First-principles data

Q: What does DFT-PBEsol give for the (10-10) surface of TaMoN2 [P-3m1] (10.0 Å film)?
A: The electron work function is 4.31 eV.

Task: estimate the DFT-HSE06 result for a sheet of PtS2 [P-3m1] (1 layer).
Answer: computed direct band gap 2.825 eV

Q: What does DFT-r2SCAN give for Sn2Si2SSe7 [P1]?
A: The ρ is 4.182 g cm⁻³, the mean nearest-neighbour distance is 2.291 Å, the a-axis lattice constant is 6.033 Å, the b-axis length is 6.410 Å, the lattice parameter c is 10.66 Å and the mean nearest-neighbour (NN) distance of tin for a coordination number of 4 is 2.545 Å.

Task: estimate the DFT-r2SCAN result for the P(Se) defect (next to 3 Cd and 1 Mn) in cadmium manganese selenide CdMnSe2 [Cm, no. 8] (1-in-16 replacement).
Answer: a-axis lattice constant 7.329 Å, b-axis length 4.270 Å, lattice parameter c 7.225 Å, average distance from the dopant site to its 4 nearest neighbors 2.470 Å and relative change in volume per atom -1.153 %